Computed values

When LaNiRuSi2 (I-4m2, no. 119) is calculated with MACE-MPA-0 (machine-learned potential), the lowest q = 0 optical phonon frequency ν_opt (minus sign if imaginary) is 113.0 cm-1. When ordered Ba0.5Ca0.5Te (R3m, no. 160) is calculated with r2SCAN, the lowest q = 0 optical phonon frequency ν_opt (minus sign if imaginary) is 75.50 cm-1, the average electronic part of the relative permittivity is 5.653, the n_∞ (orientational average) is 2.378 and the double refraction (n_e − n_o) is 0.120. We ran HSE06 on Y2ZrO3 (I4/mmm, no. 139) (lattice fixed to that of Y2ZrN3) and found that its lowest q = 0 optical phonon frequency ν_opt (minus sign if imaginary) is 113.4 cm-1. When damiaoite (PtIn2) (biaxially strained by -2.4% in the (111) plane) is calculated with LDA, the lowest q = 0 optical phonon frequency ν_opt (minus sign if imaginary) is 147.4 cm-1.